First-principles data

| Compound | Symmetry | System | Method | Remark | Result |
|---|---|---|---|---|---|
| HfZrO4 | Pc | vacancy of O, on the O site with 2 Hf + 2 Zr neighbours at a mean 2.19 Å, net spin 1 μB at charge +1 and 0 μB at charge 0, in a metastable form at charge +1 | HISS | such values missed their lab check | reorganization energy in charge state +1, from the optimized geometry of charge state 0 1.05 eV; electron–phonon coupling strength (Huang–Rhys factor) in charge state +1, from the geometry of charge state 0 31; ħω_eff, charge state q = +1, along the +1/0 configuration coordinate 28 meV; reorganization energy in charge state 0, from the optimized geometry of charge state +1 1.03 eV; electron–phonon coupling strength (Huang–Rhys factor) in charge state 0, from the geometry of charge state +1 29; ħω_eff, charge state q = 0, along the +1/0 configuration coordinate 29 meV |
| beta-Ga2O3 | C2/m | Te on O's site, on the O site with 3 Ga neighbours at a mean 1.91 Å, net spin 0 μB at charge +2 and 1 μB at charge +1 | HSE06 | a lower electronic state was found; one charge is never the lowest (negative U); such values missed their lab check | reorganization energy in charge state +2, from the optimized geometry of charge state +1 1.78 eV; reorganization energy in charge state +1, from the optimized geometry of charge state +2 1.80 eV |
| α-quartz silica | P3221 | silicon-site rhenium (Re_{Si}), spin magnetic moments of 2 and 1 μB in charge states +1 and 0, respectively | DD-r2SCAN | such values missed their lab check | reorganization energy in charge state +1, from the optimized geometry of charge state 0 1.43 eV; electron–phonon coupling strength (Huang–Rhys factor) in charge state +1, from the geometry of charge state 0 54; ħω_eff, charge state q = +1, along the +1/0 configuration coordinate 21 meV; reorganization energy in charge state 0, from the optimized geometry of charge state +1 1.58 eV; electron–phonon coupling strength (Huang–Rhys factor) in charge state 0, from the geometry of charge state +1 46; ħω_eff, charge state q = 0, along the +1/0 configuration coordinate 29 meV |
| diamond-cubic Ge | Fd-3m | Au on Ge's site, net spin 0 μB at charge -1 and 1 μB at charge -2 | HISS | the spin is unsure; such values missed their lab check | reorganization energy in charge state -1, from the optimized geometry of charge state -2 0.10 eV; electron–phonon coupling strength (Huang–Rhys factor) in charge state -1, from the geometry of charge state -2 8.1; ħω_eff, charge state q = -1, along the -1/-2 configuration coordinate 13 meV; reorganization energy in charge state -2, from the optimized geometry of charge state -1 0.10 eV; electron–phonon coupling strength (Huang–Rhys factor) in charge state -2, from the geometry of charge state -1 8.3; ħω_eff, charge state q = -2, along the -1/-2 configuration coordinate 12 meV |
| monoclinic ZrO2 | P21/c | In on Zr's site, net spin 1 μB at charge 0 and 0 μB at charge -1 | r2SCAN | the same atoms are lower as another defect; depends on the cell's size; from an extrapolated curve; such values missed their lab check | reorganization energy in charge state 0, from the optimized geometry of charge state -1 0.30 eV; electron–phonon coupling strength (Huang–Rhys factor) in charge state 0, from the geometry of charge state -1 4.1 |
| diamond cubic silicon | Fd-3m | substitutional gold (Au_{Si}), spin magnetic moments of 2 and 1 μB in charge states +1 and 0, respectively | HISS | the spin is unsure; such values missed their lab check | reorganization energy in charge state +1, from the optimized geometry of charge state 0 0.18 eV; electron–phonon coupling strength (Huang–Rhys factor) in charge state +1, from the geometry of charge state 0 13; ħω_eff, charge state q = +1, along the +1/0 configuration coordinate 14 meV; reorganization energy in charge state 0, from the optimized geometry of charge state +1 0.10 eV; electron–phonon coupling strength (Huang–Rhys factor) in charge state 0, from the geometry of charge state +1 7.6; ħω_eff, charge state q = 0, along the +1/0 configuration coordinate 13 meV |
| sapphire (alumina) | - | aluminum-site palladium (Pd_{Al}), spin magnetic moments of 0 and 1 μB in charge states +1 and 0, respectively | HISS | such values missed their lab check | reorganization energy in charge state +1, from the optimized geometry of charge state 0 1.42 eV; electron–phonon coupling strength (Huang–Rhys factor) in charge state +1, from the geometry of charge state 0 18; ħω_eff, charge state q = +1, along the +1/0 configuration coordinate 70 meV; reorganization energy in charge state 0, from the optimized geometry of charge state +1 1.53 eV; electron–phonon coupling strength (Huang–Rhys factor) in charge state 0, from the geometry of charge state +1 21; ħω_eff, charge state q = 0, along the +1/0 configuration coordinate 67 meV |
| baddeleyite-type HfO2 | - | Tc substituting for Hf, total spin moment of 2 μB in the -1 charge state and 1 μB in the -2 charge state | DD-r2SCAN | such values missed their lab check | reorganization energy in charge state -1, from the optimized geometry of charge state -2 0.92 eV; electron–phonon coupling strength (Huang–Rhys factor) in charge state -1, from the geometry of charge state -2 18; ħω_eff, charge state q = -1, along the -1/-2 configuration coordinate 45 meV; reorganization energy in charge state -2, from the optimized geometry of charge state -1 0.85 eV; electron–phonon coupling strength (Huang–Rhys factor) in charge state -2, from the geometry of charge state -1 17; ħω_eff, charge state q = -2, along the -1/-2 configuration coordinate 42 meV |
| beta-silicon nitride | - | germanium-vacancy pair (Ge_{Si}–Va_{N}), N site type: 3 × Si at mean 1.73 Å, spin polarization 0 μB at q = +3 and 1 μB at q = +2 | DD-r2SCAN | one charge is never the lowest (negative U); such values missed their lab check | reorganization energy in charge state +3, from the optimized geometry of charge state +2 1.64 eV; reorganization energy in charge state +2, from the optimized geometry of charge state +3 2.30 eV |
| cubic indium phosphide | F-43m | phosphorus-site silicon (Si_{P}), spin magnetic moments of 1 and 0 μB in charge states 0 and -1, respectively | DD-r2SCAN | from an extrapolated curve; such values missed their lab check | reorganization energy in charge state 0, from the optimized geometry of charge state -1 0.09 eV; electron–phonon coupling strength (Huang–Rhys factor) in charge state 0, from the geometry of charge state -1 5.9 |
| wurtzite aluminum nitride | - | nitrogen antisite on the aluminum site (N_{Al}), net magnetization 1 μB (q = +3), 0 μB (q = +2), metastable geometry for q = +2 | DD-r2SCAN | such values missed their lab check | reorganization energy in charge state +3, from the optimized geometry of charge state +2 0.90 eV; electron–phonon coupling strength (Huang–Rhys factor) in charge state +3, from the geometry of charge state +2 14; ħω_eff, charge state q = +3, along the +3/+2 configuration coordinate 58 meV; reorganization energy in charge state +2, from the optimized geometry of charge state +3 0.92 eV; electron–phonon coupling strength (Huang–Rhys factor) in charge state +2, from the geometry of charge state +3 14; ħω_eff, charge state q = +2, along the +3/+2 configuration coordinate 60 meV |
| hexagonal lanthanum oxide | - | lanthanum-site aluminum (Al_{La}), spin magnetic moments of 0 and 1 μB in charge states 0 and -1, respectively | HSE06 | depends on the cell's size; such values missed their lab check | reorganization energy in charge state 0, from the optimized geometry of charge state -1 1.05 eV; electron–phonon coupling strength (Huang–Rhys factor) in charge state 0, from the geometry of charge state -1 33; ħω_eff, charge state q = 0, along the 0/-1 configuration coordinate 26 meV; ħω_eff, charge state q = -1, along the 0/-1 configuration coordinate 25 meV |
| wurtzite GaN | P63mc | interstitial Au, net spin 0 μB at charge +1 and 1 μB at charge 0, in a metastable form at charge +1 | HISS | such values missed their lab check | reorganization energy in charge state +1, from the optimized geometry of charge state 0 0.97 eV; electron–phonon coupling strength (Huang–Rhys factor) in charge state +1, from the geometry of charge state 0 56; ħω_eff, charge state q = +1, along the +1/0 configuration coordinate 15 meV; ħω_eff, charge state q = 0, along the +1/0 configuration coordinate 22 meV; photoluminescence linewidth at 0 K for recombination of a valence-band hole with the defect in charge state 0 0.36 eV |
| 4H-silicon carbide | - | silicon-site chromium (Cr_{Si}), Si_k site, net magnetic moment 2 μB when the charge is 0 and 3 μB when it is -1 | DD-r2SCAN | such values missed their lab check | reorganization energy in charge state 0, from the optimized geometry of charge state -1 0.41 eV; electron–phonon coupling strength (Huang–Rhys factor) in charge state 0, from the geometry of charge state -1 5.4; ħω_eff, charge state q = 0, along the 0/-1 configuration coordinate 68 meV; reorganization energy in charge state -1, from the optimized geometry of charge state 0 0.41 eV; electron–phonon coupling strength (Huang–Rhys factor) in charge state -1, from the geometry of charge state 0 5.5; ħω_eff, charge state q = -1, along the 0/-1 configuration coordinate 67 meV |
| bixbyite indium oxide | - | vacancy-hydrogen pair (Va_{O}–H_{i}), spin magnetic moments of 0 and 1 μB in charge states +3 and +2, respectively | r2SCAN | one charge is never the lowest (negative U); the pair isn't bound at some charges; such values missed their lab check | reorganization energy in charge state +3, from the optimized geometry of charge state +2 0.41 eV; electron–phonon coupling strength (Huang–Rhys factor) in charge state +3, from the geometry of charge state +2 11; ħω_eff, charge state q = +3, along the +3/+2 configuration coordinate 23 meV; ħω_eff, charge state q = +2, along the +3/+2 configuration coordinate 13 meV |
| zircon-type hafnium silicate | - | silicon-site phosphorus (P_{Si}), spin magnetic moments of 0 and 1 μB in charge states -1 and -2, respectively | r2SCAN | it has rearranged away from the named sites; one charge is never the lowest (negative U); one charge would lose its carrier to a band; from an extrapolated curve; such values missed their lab check | reorganization energy in charge state -2, from the optimized geometry of charge state -1 2.11 eV; electron–phonon coupling strength (Huang–Rhys factor) in charge state -2, from the geometry of charge state -1 52 |